First-principles data

formula & system & functional & remark & Ec,int from the path's maximum slope, forward direction [MV/cm] & theoretical intrinsic coercivity from the steepest slope of the polarization-reversal path, backward [MV/cm] \\
\hline
o-HfO2 (Pca2₁, polar) with 1.56% of O sites vacant and uncompensated & (001) film at -2% biaxial strain, Hf32O63 cell, uniform polarization reversal with oxygen crossing the cation planes, through Pbcm & LDA & the same calculation in r2SCAN+rVV10 missed its lab check; real films switch at far lower fields & 22.4 & 22.5 \\
wurtzite Al0.75Sc0.25N doped with 12.5% La on the cation sites & fully relaxed, one Al30Sc12La6N48 SQS, uniform switching through the layered hexagonal (P6_3/mmc) structure & LDA & the same calculation in r2SCAN+rVV10 missed its lab check; real films switch at far lower fields & 17.2 & 21.3 \\
Hf0.5Zr0.5O2, polar orthorhombic phase (Pca21) & (111) film, 0% biaxial strain, Hf16Zr16O64 SQS cell, homogeneous polarization switching via the tetragonal phase & LDA & the same calculation in r2SCAN+rVV10 missed its lab check; real films switch at far lower fields & 14.8 & 15.0 \\
polar Pca2₁ Hf0.5Zr0.5O2 containing Gd on 6.25% of cation sites together with compensating O-site vacancies on 1.56% of O sites & (001) film, -3% biaxial strain, Hf15Zr15Gd2O63 SQS cell, homogeneous polarization switching via Pbcm with O crossing the cation planes & r2SCAN & the same calculation in r2SCAN+rVV10 missed its lab check; real films switch at far lower fields & 18.1 & 16.3 \\
polar orthorhombic (Pca21) HfO2 with Ti on 6.25% of the cation sites & (001) film, -3% biaxial strain, Hf30Ti2O64 SQS cell, homogeneous polarization switching via Pbcm with O crossing the cation planes & r²SCAN+rVV10 & this method missed its lab check; real films switch at far lower fields & 18.2 & 18.2 \\
wurtzite Ga0.75Sc0.25N doped with 8.33% Al on the cation sites & fully relaxed, one Ga32Sc12Al4N48 SQS, uniform switching through the layered hexagonal (P6_3/mmc) structure & PBEsol & the same calculation in r2SCAN+rVV10 missed its lab check; real films switch at far lower fields & 23.0 & 23.1 \\
wurtzite Al0.75Sc0.25N with hafnium substituted on 12.5% of cation sites and a compensating cation-vacancy concentration of 4.17% of cation sites & fully relaxed, one Al28Sc12Hf6N48 SQS, uniform switching through the layered hexagonal (P6_3/mmc) structure & PBEsol & the same calculation in r2SCAN+rVV10 missed its lab check; real films switch at far lower fields & 5.6 & 4.4 \\
wurtzite Al0.83Sc0.17N doped with 12.5% Lu on the cation sites & fully relaxed, one Al34Sc8Lu6N48 SQS, uniform switching through the layered hexagonal (P6_3/mmc) structure & LDA & the same calculation in r2SCAN+rVV10 missed its lab check; real films switch at far lower fields & 12.6 & 13.5 \\
ZrO2 (polar orthorhombic, Pca2_1) co-doped with Al on 3.12% and Ga on 3.12% of cation sites, with charge-compensating vacancies on 1.56% of the O sublattice & σ = 0, Zr30AlGaO63 SQS (one configuration), homogeneous P reversal through Pbcm, O anions traversing the metal planes & LDA & the same calculation in r2SCAN+rVV10 missed its lab check; real films switch at far lower fields & 15.8 & 14.3 \\
Si-doped o-HfO2 (Pca2₁) at 6.25% of the cation sites, with the dopants layered in successive adjacent cation planes perpendicular to b & Hf30Si2O64 cell, zero applied stress, homogeneous P reversal with polar → spacer and spacer → polar layer transformation & r2SCAN & the same calculation in r2SCAN+rVV10 missed its lab check; real films switch at far lower fields & 3.8 & 3.5 \\
polar orthorhombic (Pca21) HfO2 with Ce on 6.25% of the cation sites & (111) film, -3% biaxial strain, Hf30Ce2O64 SQS cell, homogeneous polarization switching via Pbcm with O crossing the cation planes & LDA & the same calculation in r2SCAN+rVV10 missed its lab check; real films switch at far lower fields & 18.5 & 16.7 \\
polar Pca2₁ HfO2 containing Sr on 3.12% of cation sites together with compensating O-site vacancies on 1.56% of O sites & ε = -1% (biaxial), (111) film, Hf31SrO63 SQS supercell, uniform P reversal, spacer and polar layers trading places & PBEsol & the same calculation in r2SCAN+rVV10 missed its lab check; real films switch at far lower fields & 14.2 & 11.7 \\
polar orthorhombic (Pca21) HfO2 with Ca on 3.12% of the cation sites and compensating vacancies on 1.56% of the O sites & (001) film at -2% biaxial strain, one quasi-random Hf31CaO63 cell, uniform polarization reversal with oxygen crossing the cation planes, through Pbcm & r²SCAN+rVV10 & this method missed its lab check; real films switch at far lower fields & 21.8 & 21.1 \\
polar orthorhombic (Pca21) ZrO2 with Ti on 6.25% of the cation sites & (001) film, -1% biaxial strain, Zr30Ti2O64 SQS cell, homogeneous polarization switching via the tetragonal phase & PBEsol & the same calculation in r2SCAN+rVV10 missed its lab check; real films switch at far lower fields & 8.9 & 10.6 \\
polar Pca2₁ Hf0.5Zr0.5O2 containing La on 6.25% of cation sites together with compensating O-site vacancies on 1.56% of O sites & (001) film, -3% biaxial strain, Hf15Zr15La2O63 SQS cell, homogeneous polarization switching via Pbcm with O crossing the cation planes & r2SCAN & the same calculation in r2SCAN+rVV10 missed its lab check; real films switch at far lower fields & 19.2 & 17.0 \\
polar Pca2₁ phase of HfO2 with 6.25 cat.% Ca and 6.25 cat.% Mo & stress-free, single Hf28Ca2Mo2O64 special quasirandom structure, collective polarization reversal through the nonpolar tetragonal intermediate & PBEsol & the same calculation in r2SCAN+rVV10 missed its lab check; real films switch at far lower fields & 9.3 & 11.0 \\
wurtzite GaN doped with 16.7% B on the cation sites & ε = +1% (biaxial), (0001) film, Ga40B8N48 SQS supercell, collective wurtzite-to-wurtzite inversion via the layered-hexagonal geometry & r2SCAN & the same calculation in r2SCAN+rVV10 missed its lab check; real films switch at far lower fields & 35.8 & 34.7 \\
polar Pca2₁ ZrO2 containing Mg on 3.12% of cation sites together with compensating O-site vacancies on 1.56% of O sites & (111) film, 0% biaxial strain, Zr31MgO63 SQS cell, homogeneous polarization switching via the tetragonal phase & r²SCAN+rVV10 & this method missed its lab check; real films switch at far lower fields & 8.9 & 7.1 \\
wurtzite Al0.67Sc0.33N doped with 16.7% La on the cation sites & fully relaxed, one Al24Sc16La8N48 SQS, uniform switching through the layered hexagonal (P6_3/mmc) structure & LDA & the same calculation in r2SCAN+rVV10 missed its lab check; real films switch at far lower fields & 20.0 & 21.4 \\
w-Al0.75Sc0.25N:(Hf,C) with Hf substituting 8.33% of cations and C substituting 8.33% of anions & fully relaxed, one Al32Sc12Hf4C4N44 SQS, uniform switching through the layered hexagonal (P6_3/mmc) structure & PBEsol & the same calculation in r2SCAN+rVV10 missed its lab check; real films switch at far lower fields & 10.1 & 7.9 \\
polar orthorhombic (Pca21) HfO2 with uncompensated vacancies on 6.25% of the O sites & stress-free, Hf32O60 cell, uniform polarization reversal with oxygen crossing the cation planes, through Pbcm & r2SCAN & the same calculation in r2SCAN+rVV10 missed its lab check; real films switch at far lower fields & 15.0 & 15.0 \\
wz-AlN:B (16.7 at.% of cations) with B in unbroken [0001] columns & stress: 0, cell: Al40B8N48, polarization switching: homogeneous, path: via layered hexagonal & LDA & the same calculation in r2SCAN+rVV10 missed its lab check; real films switch at far lower fields & 36.9 & 36.9 \\
polar orthorhombic (Pca21) ZrO2 with Ce on 6.25% of the cation sites & (111) film at 0% biaxial strain, one quasi-random Zr30Ce2O64 cell, uniform polarization reversal with the polar and spacer layers swapping roles & LDA & the same calculation in r2SCAN+rVV10 missed its lab check; real films switch at far lower fields & 8.3 & 8.3 \\
HfO2, polar orthorhombic phase (Pca21) & film orientation (001), biaxial strain -1%, switching mode uniform, path via Pbcm with O through the cation planes & PBEsol & the same calculation in r2SCAN+rVV10 missed its lab check; real films switch at far lower fields & 18.5 & 18.5 \\